Q: What does r2SCAN+rVV10 give for V_O near the a-SiO2/a-InGaZnO4 interface, model 2 (1.8 Å into the amorphous SiO2 from interface 1, total charge 0, reaction: among the atoms of Si-Si + NH3, a step that breaks Si-H and N-H and forms Si-H and N-H) (remark: one path at one site in one model; only one step of a longer route, starting from an intermediate; not checked against measurements)?
A: The energy of reaction (final minus initial state) is 0.00 eV.